{"compound": "LaSc2Si", "space_group": "Cmcm", "method": "HSE06", "N(E) within ~0.4 eV of E_F [states/eV per atom]": 0.919}